Within r²SCAN, the (01-15) CaF2KNSr surface (space group R3m) (remark: may be polar) is found to have a γ_surf of 0.54 J/m².

The (0001) surface of NiCu2Be3 (space group P-3m1) (no spin) was studied in r²SCAN, where its γ_surf equals 2.29 J/m².

the (211) GeNi4Sc surface (space group F-43m) (spin-unpolarized) was studied in r²SCAN, where its γ_surf equals 1.73 J/m².

the (120) Al2N4SiZn surface (space group Pmn21) was studied in r²SCAN, where its γ_surf equals 2.26 J/m².

the (112) AlIrLa2O6 surface (space group P21/c) was studied in PBEsol, where its γ_surf equals 1.48 J/m².

In experiments on BaF2 (phase not stated), the surface energy is 0.28 J/m² (78 K). Within r²SCAN, the (10-10) barium fluoride surface (space group P-62m) is found to have a γ_surf of 0.58 J/m².

the (10-11) Re4YZr surface (space group P63mc) was studied in r²SCAN, where its γ_surf equals 2.73 J/m².

The (110) surface of Lu6Pd16In7 (space group Fm-3m) was studied in r²SCAN, where its γ_surf equals 1.17 J/m².

Within LDA, the (10-10) B20Er3Ho3Ta4 surface (space group P6/mmm) is found to have a γ_surf of 3.58 J/m².

the (011) LaO8RuSr3Zn surface (space group Amm2) was studied in r²SCAN (remark: may be polar), where its γ_surf equals 1.15 J/m².

Within r²SCAN+D4, the (10-19) GaSiTe surface (space group P63mc) (remark: perhaps lowered by a distortion) is found to have a γ_surf of 0.73 J/m².

Within r²SCAN, the (10-17) magnesium hafnate surface (space group R-3) is found to have a γ_surf of 1.15 J/m².

the (101) CuLiSc2Se4 surface (space group P21/m) was studied in r²SCAN, where its γ_surf equals 0.40 J/m².

Within r²SCAN, the (111) CuNiZn2 surface (space group P4/mmm) (spin-unpolarized) is found to have a γ_surf of 1.39 J/m².

the (111) Ag3Ge2P6Si3 surface (space group I-43m) was studied in r²SCAN (remark: may be polar), where its γ_surf equals 1.08 J/m².

Within r²SCAN, the (001) AlGaMgO4 surface (space group Imma) is found to have a γ_surf of 1.69 J/m².

Within r²SCAN+rVV10, the (001) Bi4O8TeY2 surface (space group P42/mcm) is found to have a γ_surf of 0.37 J/m².

the (24-1) Ra3SeSi3Sn surface (space group C2/m) was studied in r²SCAN+rVV10 (remark: perhaps lowered by a distortion), where its γ_surf equals 0.65 J/m².

Within r²SCAN, the (331) GaMgPd2 surface (space group Fm-3m) is found to have a γ_surf of 1.23 J/m².

The (001) surface of TlAgCd2Se4 (space group I-42m) was studied in r²SCAN, where its γ_surf equals 0.42 J/m².

Within PBEsol, the (11-1) Lu8O11 surface (space group Cc) is found to have a γ_surf of 1.21 J/m².

Within r²SCAN, the (012) surface of K2(NO2)(NO3) (space group P-1) is found to have a γ_surf of 0.17 J/m².

Within r²SCAN, the (001) Ba2In2O3Sc6Y2Zn2 surface (space group I4/mmm) is found to have a γ_surf of 0.20 J/m².

The (111) surface of In3Bi (space group Pm-3m) was studied in r²SCAN+rVV10, where its γ_surf equals 0.45 J/m².